DFT results

Sb_4/m-HfO$_{2}$(-111) (clean surface), minimum-energy piled-up or vertical arrangement
functional: r²SCAN+rVV10
shortest intracluster Sb–Sb distance: 2.81 Å
shortest distance to a surface O atom: 2.95 Å
Σq_Bader over the cluster atoms: 0.11 e
cluster-projected net spin moment, Hirshfeld scheme: 0.0 Bohr magnetons
cluster adhesion energy referenced to the unrelaxed gas-phase cluster in its supported shape (positive means bound): 1.03 eV

a 3-atom Sb cluster on bare TiN(100), lowest heaped or upright form
functional: r²SCAN+rVV10
shortest intracluster Sb–Sb distance: 2.77 Å
shortest distance to a surface Ti atom: 3.00 Å
Σq_Bader over the cluster atoms: -0.85 e
cluster-projected net spin moment, Hirshfeld scheme: 0.7 Bohr magnetons
cluster adhesion energy referenced to the unrelaxed gas-phase cluster in its supported shape (positive means bound): 2.18 eV

Sb_6 on clean GaN(10-10), minimum-energy piled-up or vertical arrangement
functional: r²SCAN+rVV10
shortest intracluster Sb–Sb distance: 2.80 Å
shortest distance to a surface N atom: 2.11 Å
Σq_Bader over the cluster atoms: 1.36 e
cluster-projected net spin moment, Hirshfeld scheme: 0.0 Bohr magnetons
cluster adhesion energy referenced to the unrelaxed gas-phase cluster in its supported shape (positive means bound): 11.27 eV